Calculated properties

When a free-standing 2D crystal of NbMo2Se6 (Cm, no. 8) (layer count 1) is calculated with HSE06+D3(BJ), the D(E) averaged from about 0.2 eV below to about 0.2 eV above EF is 0.347 states/eV per atom.